Calculated properties

At the r2SCAN level, hexagonal V4AuGaN2 [P-6m2, hexagonal] shows an absorption cross section per particle volume (C_abs/V) for a small sphere immersed in water, 400 to 700 nm of 14 μm²/μm³ and an absorption cross section per particle volume (C_abs/V) for a small sphere immersed in water, 700 to 1350 nm of 4.5 μm²/μm³.